## tetragonal Ca2Ni3AgSb4 (space group P-4m2, #115), Au substitutional on Ag (AuAg), substituted fraction x = 1/4
OFR2 results
density of states within about 0.4 eV of the Fermi level: 0.481 states/eV per atom

## Ti4NbN4 (space group I4/m), neutral Nb vacancy, 36-atom cell
PBEsol results
density of states within about 0.4 eV of the Fermi level: 0.401 states/eV per atom

## La3CuAl3Si2 (space group P31m)
SOGGA results
density of states within about 0.4 eV of the Fermi level: 0.474 states/eV per atom

## monoclinic IrPd3Ni4Si8 (space group Cm, #8), neutral Ni vacancy (VNi) (site 2 of 3), calculated in a cell of 32 atoms
HSE06 results
density of states within about 0.4 eV of the Fermi level: 0.237 states/eV per atom

## orthorhombic W2MoReS8 (space group Imm2, #44), Sb substitutional on W (SbW), substituted fraction x = 1/4
rev-vdW-DF2 results
remark: doubtful: the average over energy may be far from the value at the Fermi level itself, and can even change the other way
density of states within about 0.4 eV of the Fermi level: 0.371 states/eV per atom

## hexagonal Ba4Mg2RhCu (space group P-6m2, #187)
PBEsol results
density of states within about 0.4 eV of the Fermi level: 0.876 states/eV per atom

## MgIn2P2 (space group P63/mmc), Si substituting for P, 1 in 16
SG4 results
density of states within about 0.4 eV of the Fermi level: 0.143 states/eV per atom

## rhombohedral Ca4Zr3TaN8 (space group R-3m, #166)
LDA results
density of states within about 0.4 eV of the Fermi level: 0.131 states/eV per atom